Calculations on the CdPb4S3Se2 (100) surface (I4mm) (8.4 Å thick film) with r²SCAN yield an E_vac − E_CBM of 3.36 eV.
Calculations on the (010) surface of Ag2CdSiSeTe3 (Cm) (8.8 Å film) with r²SCAN+D3(BJ) yield an E_vac − E_CBM of 4.27 eV.
Calculations on the PbF3 (001) surface (Fm-3m) (9.0 Å thick film) with HSE yield an E_vac − E_CBM of 5.16 eV.
Calculations on the TiCaF6 (001) surface (Fm-3m) (8.2 Å thick film) with r²SCAN+D3(BJ) yield an E_vac − E_CBM of 4.66 eV.
Calculations on the PbLaO2Cl (001) surface (P21/m) (15.8 Å thick film) with GGA-PBEsol yield an E_vac − E_CBM of 2.07 eV.
Calculations on a two-dimensional crystal of TlCl2Br (Cm) (layer count 1) with rVV10 (remark: doubtful) yield an E_vac − E_CBM of 5.71 eV.
Calculations on a two-dimensional crystal of Sn2HfSe6 (P-31m) (layer count 1) with r²SCAN+D3(BJ) yield an E_vac − E_CBM of 5.71 eV.
With SCAN+rVV10, we obtain for the (001) surface of CaGeO3 perovskite (Pnma) (7.9 Å film) an E_vac − E_CBM of 4.41 eV.
With rev-vdW-DF2, we obtain for a (001)-oriented film of PbCl2 (t ≈ 9 Å, outermost Cl atoms replaced with F) an E_vac − E_CBM of 2.78 eV.
With HSE, we obtain for the ordered Hg0.75Zn0.25Se (100) surface (I-42m) (6.0 Å thick film) an E_vac − E_CBM of 4.48 eV.
Calculations on the ordered Mg0.5Zn0.5Se (100) surface (Pmn21) (6.1 Å thick film) with HLE17 yield an E_vac − E_CBM of 4.05 eV.
With HSE, we obtain for the NbRuO4 (110) surface (I41md) (7.2 Å thick film) (remark: doubtful) an E_vac − E_CBM of 6.10 eV.